We ran r²SCAN on silicon(IV) oxide (SiO2) [#136] (rutile type, tensile loading in the [110] direction, transverse and shear stresses relaxed) and found that its transverse strain (along [001], at 1% tensile strain) is -0.3 % and its transverse strain (along [001], at 2.5% tensile strain) is -0.6 %.

When ruthenium monosilicide (RuSi) [#221] (tensile axis ∥ [211], all other σ_ij = 0) is calculated with r²SCAN, the transverse strain (perpendicular to the load and to [01-1], at 1% tensile strain) is -0.4 %, the transverse strain (perpendicular to the load and to [01-1], at 2.5% tensile strain) is -1.0 % and the transverse strain (perpendicular to the load and to [01-1], at 5% tensile strain) is -1.7 %.

When niobium trialuminide (NbAl3) [#139] (D0₂₂, [001] uniaxial compression, all other stress components zero) is calculated with r²SCAN, the transverse strain (perpendicular to the load and to [100], at 12% compressive strain) is 3.2 %, the transverse strain (perpendicular to the load and to [100], at 14% compressive strain) is 4.3 % and the transverse strain (perpendicular to the load and to [100], at 16% compressive strain) is 5.6 %.

We ran r²SCAN on zinc monoxide (ZnO) [#186] (hexagonal wurtzite, hydrostatic pressure held at 8 GPa, stretched along [0001], other stresses kept at their hydrostatic values, stress and strain zeroed after pressurization) and found that its transverse strain (perpendicular to the load and to [2-1-10], at 1% tensile strain) is -0.4 %, its transverse strain (perpendicular to the load and to [2-1-10], at 2.5% tensile strain) is -0.9 %, its transverse strain (perpendicular to the load and to [2-1-10], at 5% tensile strain) is -1.9 %, its transverse strain (perpendicular to the load and to [2-1-10], at 7.5% tensile strain) is -2.8 %, its transverse strain (perpendicular to the load and to [2-1-10], at 10% tensile strain) is -3.6 % and its transverse strain (perpendicular to the load and to [2-1-10], at 12.5% tensile strain) is -4.3 %.